DFT results

## ordered Ga₀.₂₅Al₀.₇₅As in Cc
DFT-PBEsol results
directionally averaged hole effective mass (harmonic mean): 0.190 m0